Calculated properties

r2SCAN predicts that a neutral Cd vacancy (site 1 of 2) in CdZn2Se3 [P3m1] (48-atom cell) (remark: doubtful) has a total spin moment ms of the cell of 0.172 μB and a maximum atom-resolved spin moment of 0.020 μB.

PBE predicts that F substituting for O (site 1 of 3) in ScLuAl2O6 [P-3m1] (1 in 18) (remark: doubtful: the moment doesn't fit the electron count, so bands are partly filled on this k-mesh) has a total spin moment ms of the cell of 0.875 μB and a maximum atom-resolved spin moment of 0.149 μB.

PBEsol gives a neutral Ga vacancy (6-fold site) in GaAlO3 [P1] (30-atom cell) a total spin moment ms of the cell of 2.999 μB and a maximum atom-resolved spin moment of 0.414 μB.

PBE0 gives Cd substituting for In in InGaAlP3 [P3m1] (1 in 4) (remark: doubtful) a total spin moment ms of the cell of 0.000 μB and a maximum atom-resolved spin moment of 0.000 μB.

PBE gives nitrogen incorporated on the oxygen sublattice in stishovite (SiO2) [P42/mnm] (1 of 16 replaced) a total spin moment ms of the cell of 1 μB and a maximum atom-resolved spin moment of 0.556 μB.

HSE06 gives a neutral Fe vacancy in MgGeFe4O8 [F-43m] (28-atom cell) a total spin moment ms of the cell of 30 μB and a maximum atom-resolved spin moment of 3.999 μB.

PBE predicts that antimony incorporated on the germanium sublattice in Bi2GeO5 [Cmc21] (1 of 4 replaced) has a total spin moment ms of the cell of 1 μB and a maximum atom-resolved spin moment of 0.485 μB.

r2SCAN gives neutral antisite selenium on the phosphorus sublattice in AlPSe4 [C2] (periodic cell with 36 atoms) a total spin moment ms of the cell of 1 μB and a maximum atom-resolved spin moment of 0.138 μB.

PBEsol predicts that barium incorporated on the cesium sublattice in CsRbNaScF6 [F-43m] (1 of 4 replaced) (remark: doubtful: the k-mesh, or the interpolation on it, may be too coarse) has a total spin moment ms of the cell of 0.926 μB and a maximum atom-resolved spin moment of 0.177 μB.

PBE+D3 gives a neutral N vacancy (site 2 of 2) in beta-Si3N4 [P63/m] (28-atom cell) a total spin moment ms of the cell of 1 μB and a maximum atom-resolved spin moment of 0.268 μB.

TPSS gives iodine incorporated on the selenium sublattice (site 2 of 5) in Hf3ZrSe5Te3 [Pm] (1 of 10 replaced) (remark: doubtful) a total spin moment ms of the cell of 0.417 μB and a maximum atom-resolved spin moment of 0.062 μB.

PBEsol gives a neutral oxygen vacancy (site 3 of 3) in Li3CrO4 [Pmn21] (periodic cell with 32 atoms) a total spin moment ms of the cell of 5.998 μB.